Calculated properties

Compound	Symmetry	Method	Remark	Energy of mixing from WO3 and WS3 in the Pm-3m structure [meV/atom]
tetragonal WSO$_2$	P4/mmm, #123	DFT-PBEsol	doubtful: the cell and its end members may not have kept one structure	14.35